According to r2SCAN, Ga4NP2As (P3m1) (P3m1 order with 30% unlike pairs) has a ΔE relative to the P3m1 ordered structure (20% unlike pairs) of -0.762 meV per atom. According to PET-MAD-S 1.6 (machine-learned potential), Al₂ScYN₄ (I-4m2, #119) has an average volume per atom of 11 Å³/atom. According to PBEsol, Sn₂PdCa (Cmcm, #63) (P = 2 GPa) has an average volume per atom of 22 Å³/atom. According to r2SCAN, Ti2Bi (I4/mmm) (at 2 GPa) has a relative volume variation of -2.326 %. According to r2SCAN+D4, C₅H₁₀N₂O₇P₂ (P-1, #2) (P = 2 GPa) has a calculated min. direct gap of 5.144 eV. At the PET-MAD-S 1.6 (machine-learned potential) level, Ni₈Y₂SiGe (Immm, #71) (+1% (001) biaxial strain) shows an average volume per atom of 14 Å³/atom. At the PBEsol level, CoTi₃Hf₃SeS (P-6, #174) (+0.8% (0001) biaxial strain) shows a calculated band gap of 0.0 eV. According to r2SCANh, C₈H₆ClN (P-1, #2) has a calculated band gap of 4.5 eV. At the r2SCAN level, MnS (P4₂/mnm, #136) (P = 5 GPa) shows an electron effective mass m* of 1.53 m0. At the r2SCAN level, SnZnMg₂O₄ (C2/m, #12) shows an optical absorption threshold at 10 per micron of 1.417 eV, a refractive index at 589 nm of 2.093, an optical extinction coefficient at a wavelength of 589 nm of 0.179, a refractive index at 193 nm of 1.885 and an optical extinction coefficient at a wavelength of 193 nm of 1.141. According to rev-vdW-DF2+U, TiSc₂O (P6₃/mmc, #194) (-1% (0001) biaxial strain) has a DOS within ~0.2 eV of EF of 0.785 states/eV per atom. According to r2SCAN, Cu₂Co₂MoZr₃ (P4mm, #99) (constrained to the Ti₃MoCo₂Cu₂ lattice) has a DOS within ~0.2 eV of EF of 0.554 states/eV per atom, a Hill shear modulus of 70.45 GPa, an aggregate Young's modulus Y (VRH) of 194.7 GPa, a single-crystal elastic constant C11 of 395.1 GPa, a single-crystal elastic constant C12 of 187.4 GPa and a single-crystal elastic constant C13 of 244.9 GPa. According to rVV10, C₄H₅N₃Se₅ (P-1, #2) has a mh* (harmonic average over directions) of 1.247 m0. According to PBEsol, CdZn5S5Se (P3m1) has a static εr of 9. At the PBEsol level, Ir₄MnLu₂As₃ (P-4m2, #115) (remark: not the ground state) shows a DOS within ~0.2 eV of EF of 0.506 states/eV per atom, a spin polarisation near the Fermi level of 4.71 % and a largest on-site spin moment of 2.034 μ_B. According to MACE-MPA-0+D3(BJ) (machine-learned potential), As6S2Te7 (C2/m) has an enthalpy of formation of 0.0 eV per atom. At the AM05 level, Ni₂TiLaGe₂ (P-3m1, #164) (+2% (0001) biaxial strain) shows a DOS within ~0.2 eV of EF of 0.698 states/eV per atom. According to M08-SO, UCu₄O₅ (I4/m, #87) has a calculated band gap of 5.4 eV. According to HISS, Nb2MoAl7Co (Cm) has a DOS within ~0.4 eV of EF of 0.244 states/eV per atom. According to MACE-MPA-0 (machine-learned potential), Co₃ZrTi₂ (P4/mmm, #123) (remark: without LO-TO splitting) has a highest Γ-point phonon frequency of 270 cm^-1. At the r2SCANh level, RuAgF6 (P-31c) shows a net magnetic moment μ of 0.4 Bohr magnetons per atom. At the r2SCAN level, CuZnAg₈La₁₀ (I4/mmm, #139) shows a calculated band gap of 0.0 eV. At the PBE0 level, Pt₂SnZrSe₈ (C2/m, #12) shows a calculated band gap of 1.8 eV. According to r2SCAN+SOC, NiAs-type IrSb has an average volume per atom of 20 Å³/atom. According to r2SCAN, Ce3FeIn (Pm-3m) has a DOS within ~0.2 eV of EF of 3.371 states/eV per atom, a Hill shear modulus of 23.59 GPa, an aggregate Young's modulus Y (VRH) of 63.33 GPa, a single-crystal elastic constant C11 of 83.37 GPa, a single-crystal elastic constant C12 of 58.83 GPa and a single-crystal elastic constant C44 of 36.47 GPa. According to PBEsol, L12 Pd3Sn (Pm-3m) (+3% biaxial strain in the (111) plane) has an E_strain of 23.59 meV per atom and an average in-plane normal stress (+ tensile, − compressive) of 7.392 GPa. According to PBEsol+SOC, Al₄PtCo₂Ir (R-3m, #166) has a DOS within ~0.2 eV of EF of 0.381 states/eV per atom, a largest on-site spin moment of 0.685 μ_B and a largest magnitude of the atomic orbital moment μL of 0.017 μ_B. At the LDA level, ScTe₂ (Immm, #71) (uniaxial strain ∥ [010]: +0.5%) shows a calculated band gap of 0.0 eV. According to HSE06, ordered PbS₀.₂Se₀.₈ (Immm, #71) has a calculated band gap of 0.8 eV. According to rev-vdW-DF2, Ti₃S₂Se₄ (P3m1, #156) has a DOS within ~0.2 eV of EF of 0.303 states/eV per atom. At the HLE16 level, NbCuO₃ (P2₁/c, #14) shows an optical absorption threshold at 10 per micron of 1.532 eV, a reflectance at 589 nm of 32.72 %, a refractive index at 589 nm of 3.010, an optical extinction coefficient at a wavelength of 589 nm of 1.348, a refractive index at 193 nm of 1.290 and an optical extinction coefficient at a wavelength of 193 nm of 1.165. According to HSE06, Ni₂Au₇ (P-31m, #162) has a calculated band gap of 0.0 eV.